At the revTPSS level, a two-dimensional crystal of O2PbSn [Pmma] (1 layer) shows a valence band maximum below the vacuum level of 4.71 eV. According to PBEsol, the (010) facet of ordered AlP0.5As0.5 [Cm] (9.9 Å film) has a CBM depth below vacuum of 4.67 eV.